DFT results

InMe3 adsorbed on hydroxylated α-Al2O3(1-102), with 4.1 terminal OH and 4.1 bridging OH per nm², 0.82 intact molecules per nm²
functional: r²SCAN+rVV10
shortest bond from adsorbate In to surface O: 2.25 Å
shortest bond from adsorbate C to surface Al: 2.06 Å
largest change in In-C bond length on adsorption: 0.237 Å